Calculated properties

Crystal & Space group & Case & Method & Remark & Result \\
\hline
PbGeCO & P3m1 & - & r2SCAN+rVV10 & doubtful & density of electronic states g(E) within roughly 0.2 eV on either side of the Fermi level 0.136 states/eV per atom \\
cubic CuF (copper(I) fluoride) & #225 & - & DFT (LDA) & - & density of electronic states g(E) within roughly 0.2 eV on either side of the Fermi level 0.972 states/eV per atom; avg. Fermi velocity vF 1.668 10⁵ m/s \\
monoclinic TaVS5 & #6 & - & DFT-PBE & - & density of electronic states g(E) within roughly 0.2 eV on either side of the Fermi level 0.616 states/eV per atom; spin polarisation of the electronic states near the Fermi level 30.17 %; largest single-site spin moment (m_max) 0.374 Bohr magnetons \\
Heusler LuCu2In & #225 & sheared by +2.25% between the [110] and [001] axes & DFT (LDA) & - & density of electronic states g(E) within roughly 0.2 eV on either side of the Fermi level 0.333 states/eV per atom; avg. Fermi velocity vF 7.134 10⁵ m/s \\